Simulation summary

Compound	Theory	Result
O hopping along O-Si⁴⁺-O in amorphous SiO2, model A (around 79: Si-O-Si 137° and 138°) at -3.0% strain	PET-MAD (a learned potential)	site energy difference (final site minus initial site) -0.0497 eV; migration barrier Em 1.15 eV
pathway for SiHCl insertion into the ClH₂Si-NH₂ bond	OrbMol (a learned potential, on PBE0 structures)	dissociation energy of the complex back to reactants 80.13 kJ mol⁻¹; energy of the insertion transition state relative to the free reactants -22.74 kJ mol⁻¹; energy change of the reaction -171.14 kJ mol⁻¹
O/W/W/Mo(110) at +2% strain	r²SCAN (our DFT code)	O adsorption energy at 1/4 ML coverage -4.32 eV; ΔWF at 1/4 ML coverage 0.01 eV
Mo Σ3(110) twist GB with S_i at site 2	PET-MAD (a learned potential)	energy of segregation per defect -0.000781 eV; interfacial energy of the grain boundary 0.651 J m-2; grain-boundary free volume 0.627 Å
O hopping along Si²⁺-NH(for O)-Si³⁺ at a Si(001)/SiO2 interface, model A (across 26: Si-O-Si 157°) at +2.5% strain	PET-MAD (a learned potential)	formation energy (reference: atom in c-Si) 3.53 eV; migration barrier Em 0.16 eV
the insertion of SnHF into H3Si-F	CCSD(T) (PySCF, jul-cc-pV(D+d)Z)	dissociation energy of the complex back to reactants 39.68 kJ mol⁻¹; energy of the insertion transition state relative to the free reactants 95.81 kJ mol⁻¹; energy change of the reaction 6.12 kJ mol⁻¹
Σ5(210) grain boundary in Rh with S at interstitial site 1 and C at interstitial site 2	r²SCAN (our DFT code, on a learned potential's structure, coarse mesh)	energy of segregation per defect -1.06 eV; interfacial energy of the grain boundary -0.641 J m-2
Ga in a void of the film (site 1, with 2 Ti and 8 Si as neighbours) at a contact of amorphous Ti0.50Si0.50 on Si, sample 10	r²SCAN (VASP, relaxed)	energy change on segregation from the bulk -0.501 eV; ΔSBH for electrons 0.0303 eV; volume expansion caused by the dopant 4.26 Å³